## gaseous Nb(NH2)3⁺, doublet, cation of: triamidoniobium
ωB97X-D3(BJ) results
niobium–nitrogen distance (centre to ligand): 1.914 Å
N-Nb-N bond angle: 120 deg

## amorphous InGaZnO4 of low density (5.53 g/cm³), In atom (neighbours O at 2.03, 2.09, 2.17, 2.18 and 2.21 Å; nearest metal In at 3.12 Å; 2.29 Å from the defect) at an O vacancy (charge +1; the missing O was bonded to 3 In; nearest metals In at 2.1 Å, In at 2.3 Å, In at 2.4 Å, Ga at 3.6 Å and Zn at 3.7 Å)
LAK on r2SCAN geometries results
remark: a learned potential made the glass; this form is never the stable one in HSE06
s-channel spin population in the atom's projector augmented-wave sphere: 0.004 electrons
l = 1 projected spin population in the atom's PAW augmentation sphere: -0.001 electrons
atomic d spin population ρ_d within the PAW radius: 0.001 electrons

## gaseous TiCl4, name: titanium tetrachloride
r2SCAN-D4//ωB97X-D3(BJ) results
remark: not checked against measurements
adiabatic ionisation energy: 11.11 eV
electron affinity at the fixed neutral geometry: 1.89 eV
adiabatic EA: 2.45 eV
vertical detachment energy (VDE) of the anion: 2.78 eV

## cubic Ir [Fm-3m], interstitial hydrogen paired with off-centre substitutional oxygen on the iridium site, 108-site cell, pair separation 4.22 Å, no common host neighbours, H with 6 and O with 3 Ir neighbours
r²SCAN results
remark: not checked against measurements; may include binding to the vacancy beside O
binding energy of the complex (positive if association is favoured): 0.088 eV

## (NH2 + H)/Si(100)-(2×1) (one pair on each dimer, every NH2 on the same side of the row), etch step (*Si)2(*SiH)Si(NH2) + HF(g) → (*Si)2(*SiH)SiF + NH3(g) (HF replacing NH2), periodic slab with a lateral area of 1.18 nm²
transition-state theory on rev-vdW-DF2//r2SCAN+rVV10 results
remark: r2SCAN+rVV10 missed its lab check on barriers
log10 of the forward rate per vacant site (s⁻¹) from the gas at a reactant partial pressure of 1 Torr and 600 °C: 4.1
common logarithm of the rate coefficient in s⁻¹ for crossing the barrier from the adsorbed state at 25 °C: 6.1
common logarithm of the rate coefficient in s⁻¹ for crossing the barrier from the adsorbed state at 250 °C: 8.8
common logarithm of the rate coefficient in s⁻¹ for crossing the barrier from the adsorbed state at 600 °C: 10.3

## surface step NH3* + I* ⟶ NH2* + HI* on Al3Ta(110) terminated by Al
rev-vdW-DF2 results
remark: this method missed its lab check; a lower minimum lies just before the saddle
energy barrier measured from the isolated adsorbed reactants: 1.42 eV

## amorphous multicomponent oxide with In, Ga and Zn cations in a mole ratio of 3:1:1, O atom (bonded to 1 In, 1 Ga and 1 Zn; 2.17 Å from the defect) at interstitial H (charge +1; as a hydroxyl; nearest metals In at 2.6 Å, Zn at 2.7 Å, In at 2.7 Å, Ga at 2.7 Å and In at 2.8 Å)
r²SCAN results
remark: not checked against measurements; a learned potential made the glass; without the cell's charged background, about 0.2 eV higher per unit of positive charge; with the core hole its sign may differ
initial-state ΔBE(O 1s) vs. the O mean in the defect-free film: -0.11 eV
initial-state O 1s core-level binding energy shift relative to the same atom in the defect-free structure: 0.20 eV

## methylated a-SiO2 slab modeling SiOCH, bearing 2.8 Si-CH3 groups and 1.4 OH groups per nm², HfCl4 adsorbed, lateral cell area: 1.45 nm²
transition-state theory on rev-vdW-DF2//r2SCAN+rVV10 results
remark: not checked against measurements; one patch of a glass that a learned potential made; the slab may have a lower form
Arrhenius activation energy of molecular desorption at 250 °C: 0.70 eV
common logarithm of k_des in s⁻¹ for the molecularly adsorbed species leaving intact at 150 °C: 8.4
common logarithm of k_des in s⁻¹ for the molecularly adsorbed species leaving intact at 250 °C: 10.0
common logarithm of k_des in s⁻¹ for the molecularly adsorbed species leaving intact at 350 °C: 11.1
common logarithm of k_des in s⁻¹ for the molecularly adsorbed species leaving intact at 450 °C: 11.8

## amorphous Al2O3 surface with an OH density of 7.2 nm⁻², Mo(CO)6 adsorbed on a full inhibitor layer of benzenethiol (bound by PhSH + OH* → C6H5S* + H2O; 2.7 per nm²), surface cell area 1.11 nm², p = 10 Pa
transition-state theory on ωB97M-V//r2SCAN+rVV10 results
remark: not checked against measurements; one patch of a glass that a learned potential made; the slab has a lower form; with estimated vibrations
log10(θ) at adsorption-desorption equilibrium for the intact molecule, 250 °C, reactions ignored: -4.6

## reaction TiCpN* → Ti(Cp)* + N* on N/Ti-terminated TiN(100)
r2SCAN+rVV10//rev-vdW-DF2 results
remark: this method puts whole depositions too far uphill
energy of reaction with all species adsorbed separately: 2.85 eV

## phosphosilicate glass with one P to eight Si (modelled as Si32P4O74), one H2O molecule, at one cell's lowest site, centred 2.16 Å from the nearest atom of the undisturbed glass, closest contact H to O 1.70 Å
PBE0-D3(BJ) on r2SCAN+rVV10 geometries results
remark: not checked against measurements; the glass is a bond-switching model
E(host + dissolved gas) − E(host) − E(free gas): -0.46 eV

## amorphous In-Ga-Zn oxide (In:Ga:Zn = 4:1:1), H atom (of a hydroxyl; nearest O at 0.993 and 1.77 Å; its O has Ga at 2.00 Å (which has 6 O), In at 2.18 Å (6 O), In at 2.51 Å (6 O)) at interstitial H (charge +1; as a hydroxyl; nearest metals Ga at 2.4 Å, In at 2.6 Å, In at 2.6 Å, In at 2.9 Å and Ga at 3.2 Å)
LAK on r2SCAN geometries results
remark: such values missed their lab check, which had only other elements; a learned potential made the glass
C_Q(²H): 0.208 MHz
η_Q: 0.04